## CaCuI (P-3m1)
r2SCAN+rVV10 results
plasma energy (minimum over polarisation directions): 1.06 eV
solar absorptivity of a planar surface: 64 %
−ε_1/ε_2 at 633 nm: 0.00
R at 633 nm: 36 %

## LiBCl₄ (I-4)
GGA-PBEsol results
enthalpy of formation: -1.3 eV atom⁻¹

## AgIn₂AsSe₂ (R3m)
r2SCAN+rVV10 results
magnetization M: 0.0 μB per atom

## NaCrGeS4 (Pm)
r2SCAN, averaged at 300 K results
direction-averaged hole mass: 1.38 mₑ